DFT results

At the r2SCAN meta-GGA level, the (001) surface of Zr4Ni2In5 (space group P2/m) (no spin) shows a γ_surf of 1.26 J/m^2.
At the r2SCAN+rVV10 level, the (110) face of barium antimonide Ba2Sb (space group I4/mmm) shows a γ_surf of 0.58 J/m^2.
At the r2SCAN meta-GGA level, the (110) face of samarium platinum germanide SmPt3Ge (space group P4mm) shows a γ_surf of 1.35 J/m^2.
At the r2SCAN meta-GGA level, the (11-20) face of iron cobalt silicide Fe2Co3Si (space group P-3m1) shows a γ_surf of 2.47 J/m^2.
According to r2SCAN meta-GGA, the (100) face of MnGa3 intermetallic (space group P42/mnm) has a γ_surf of 1.11 J/m^2.
At the r2SCAN+rVV10 level, the (112) surface of Pd3Cu2Au4Sn (space group Pmmm) shows a γ_surf of 1.59 J/m^2.
According to r2SCAN meta-GGA, the (11-1) face of sodium cadmium aluminum phosphide NaCdAlP2 (space group P2/m) has a γ_surf of 0.47 J/m^2.
According to r2SCAN+rVV10, the (100) face of barium gold oxide Ba3AuO4 (space group Pmma) (remark: may be polar) has a γ_surf of 0.68 J/m^2.
According to r2SCAN meta-GGA, the (10-1) surface of Na2BeSiSe4 (space group Pc) has a γ_surf of 0.30 J/m^2.
According to r2SCAN meta-GGA, the (10-10) face of PtIn intermetallic (space group P63/mmc) has a γ_surf of 0.97 J/m^2.
At the r2SCAN meta-GGA level, the (0001) face of lithium zirconium oxide Li4Zr4O3 (space group R-3m) shows a γ_surf of 0.51 J/m^2.
According to r2SCAN meta-GGA, the (201) face of rubidium gallium selenide RbGaSe2 (space group I4/mcm) has a γ_surf of 0.27 J/m^2.